Calculated properties

With PBEsol, we obtain for a (111)-oriented film of Y₂Ni₆B (slab thickness of about 9 Å, surface indexed in the ordered cell) a lattice constant a of 5.462 Å, a mean distance to the nearest neighbour of 2.145 Å and a height between the outermost atoms of 7.208 Å. With PBEsol+DMFT, we obtain for the (100) surface of Ni₆SnSe₂ (space group No. 107) (film 5.5 angstroms in thickness) a largest lasting moment of a d shell in the paramagnet of 0.258 μB, a largest instantaneous moment of a d shell of 1.046 μB and a mass enhancement of the quasiparticles of 1.781. Calculations on a neutral K vacancy in KMnF₂Cl₂ (space group No. 12) (24-site supercell) with PBEsol+DMFT (remark: not the ground state) yield a largest lasting moment of a d shell in the paramagnet of 3.889 μB and a largest instantaneous moment of a d shell of 3.968 μB. With PBEsol, we obtain for a Ti-for-Hf substitution in HfCr₂Al₅ (space group No. 12) (1-in-4 replacement) (remark: doubtful: the cells may be in different spin or electronic states, so their differences needn't come from the stated change) a substitution energy of 0.06 eV.